Q: What does DFT-r2SCAN give for SrRh₂B₂ (Fddd)?
A: The phonon cutoff energy is 92 meV.

Task: estimate the DFT-r2SCAN result for SrAlH₅ (Pbcm).
Answer: maximum polar-mode LO frequency ωLO 1821 1/cm

Q: What does HSE06+SOC give for electrons in the conduction band of C₁₁H₈Cl₂N₂OZn (C2/c) (remark: The electrons are so heavy that they may hop rather than move in bands, which the calculation assumes)?
A: The S (600 K, doping 1e+18 cm⁻³) is -720 uV/K, the S (600 K, doping 1e+19 cm⁻³) is -522 uV/K, the S (600 K, doping 1e+20 cm⁻³) is -324 uV/K and the S (600 K, doping 1e+21 cm⁻³) is -125 uV/K.

Task: estimate the r2SCAN+SOC result for electrons in BiCuSCl2 (Cmcm) (remark: The undoped crystal's own electrons and holes change the coefficient by 10 μV/K or more up to 10¹⁹ per cm³ at 600 K and up to 10²⁰ at 900 K, and the second set's often at heavier doping and lower temperature too. Those values hang on the gap, and on giving electrons and holes the same relaxation time. r2SCAN usually makes a gap too narrow. HSE06 gives these bands a gap of 1.26 eV).
Answer: maximum power factor per unit relaxation time (PF/τ) at 300 K 8.8 ×10¹⁰ W/(m K² s), maximum power factor per unit relaxation time (PF/τ) at 600 K 18 ×10¹⁰ W/(m K² s) and maximum power factor per unit relaxation time (PF/τ) at 900 K 25 ×10¹⁰ W/(m K² s)